Simulation summary

formula & system & method & remark & result \\
\hline
reaction Ni(acac)* → Ni(CH3C(O)CHC(CH2)O)* + H* on Al-terminated NiAl(100) & acac: acetylacetonate & harmonic transition-state theory on optB88-vdW//rev-vdW-DF2 & the same calculation in rev-vdW-DF2 missed its lab check on barriers & log10 of the rate constant of the forward reaction in s⁻¹ at 200 °C 5.9; log10 of the rate constant of the forward reaction in s⁻¹ at 300 °C 7.0; log10 of the rate constant of the forward reaction in s⁻¹ at 400 °C 7.8; common logarithm of the rate constant of the back reaction in s⁻¹ per site, at 300 °C and unit coverages -1.1 \\
pre-reactive complex for the protonolysis reaction GaF2I + HI → GaFI2 + HF in the gas phase & spin multiplicity 1 & PBE0-D3(BJ)//ωB97X-D3(BJ) & not checked against measurements & enthalpy change from the free reactants at 298 K -35.6 kJ/mol \\
solid Cr(C5H4Me)2 & molecular solid, space group: P21/c, formula units per primitive cell: 4 & rev-vdW-DF2 & this method missed its lab check on differences between like compounds; this functional's sublimation energies depend on the pseudopotentials & Δ_subH at 298 K 88.6 kJ/mol \\
bixbyite In2O3 & molybdenum-on-indium substitution, charge +2, spin 1/2, on the In site with 6 O at a mean 2.19 Å, about C2 symmetry, nucleus: In with 6 O at 2.10 to 2.44 Å, 3.44 Å from the atom with the most spin, mean of 2 alike & DFT-HSE06 & the isotropic part lacks core polarization & smallest-magnitude principal value of the ¹¹⁵In hyperfine tensor 32.4 MHz; principal ¹¹⁵In hyperfine coupling constant of intermediate magnitude 32.5 MHz; ¹¹⁵In HFC tensor principal value of greatest magnitude 34.2 MHz \\